Computed values

crystal; space group; case; functional; remark; theoretical E_gap [eV]; measured
F6PbRbRh; No. 216; at 2 GPa; hybrid DFT (HSE06); -; 4.2; -
BrISn; No. 62; +1% biaxial strain in the (001) plane; DD-PBE0; -; 3.1; -
MgCdSSe; R3m; -1.5% uniaxial strain along [0001]; DD-r2SCANH; -; 2.9; -
MnIr2Al3; P4/mmm; -2.4% biaxial strain in the (110) plane; rMS-RPBEl; -; 0.0; -
Nb2SSeTe2; No. 156; +0.5% biaxial strain in the (0001) plane; hybrid DFT (HSE06); -; 0.0; -
Bi3O2S4Sb; No. 8; -; DFT (r2SCAN); -; 1.6; -
stannite-type CdCu2GeTe4; -; +4.5% shear strain between [110] and [001]; hybrid DFT (HSE06); -; 0.6; -
Cd2Pb2Se5Sn; No. 160; R3m order with 12% unlike pairs; DFT (r2SCAN); -; 0.6; -
Pd2Yb; No. 227; -; TPSS; 4f levels left out; 0.0; -
Cl6MgTi; No. 147; -; hybrid DFT (HSE06); -; 3.1; -
BiNiPd6; No. 123; +2% uniaxial strain along [001]; LDA (VWN); -; 0.0; -
MoSe6W2; No. 187; +1.5% biaxial strain in the (0001) plane, other dimensions held; r2SCAN+D3(BJ); -; 0.9; -
Hf2O8TaTi; No. 21; -; HSEsol; not the ground state; 2.0; -
BFN (Ba2FeNbO6); No. 225; -; DFT (LDA); -; 0.0; -
BrHILu; No. 164; P-3m1 order with 10% unlike pairs; LDA (VWN); -; 3.0; -
C15 NbCr2; Fd-3m; at 3 GPa; DFT (r2SCAN); -; 0.0; -
CuZn7; No. 69; -; hybrid DFT (HSE06); -; 0.0; -
As2CrSe6; No. 146; -; rev-vdW-DF2; -; 0.0; -
vanadium dioxide (VO2); No. 225; on the lattice of WO2; rSCAN; -; 0.0; unstrained VO2 (monoclinic): band gap 0.7 eV (semiconducting phase below 68 C)
Ba2SnTiO6; Fm-3m; -3% uniaxial strain along [110]; DFT (PBEsol); -; 3.0; -
In6AsP5; P31m; +1.5% shear strain between [11-20] and [1-100]; DFT (PBEsol); -; 0.4; -
BCOs2; No. 187; -; DFT (PBEsol); -; 0.0; -
Ag2CuNbS3Te; No. 8; Cm order with 50% unlike pairs; WC; -; 1.4; -
Ba3Cu6Ge2Si; No. 12; C2/m order with 56% unlike pairs; HSEsol; -; 0.0; -
TiPtGe; P42/mmc; -; DFT (PBEsol); -; 0.0; -
indium bismuthide (InBi); No. 194; -; WC; -; 0.0; -
B2Co3Hf; No. 191; on the lattice of VCo3B2; DFT (PBEsol); -; 0.0; -
CaFeGa2Mg; No. 123; -; DFT (r2SCAN); "not the ground state; doubtful"; 0.0; -
rock-salt RbF; Fm-3m; -; GW (G0W0@PBEsol); -; 9.1; band gap 10.3 eV (rock salt, mostly low-temperature values)
Ag7Al; No. 69; +1.5% shear strain between [010] and [100]; hybrid DFT (HSE06); -; 0.0; -
rock-salt YN; Fm-3m; +1.6% biaxial strain in the (110) plane; hybrid DFT (HSE06); -; 1.1; unstrained YN (Fm-3m): band gap 1.5 eV
IrLa6O12; No. 148; -; hybrid DFT (HSE06); doubtful: the run may have ended in a false, metastable or unconverged electronic or spin state; 0.5; -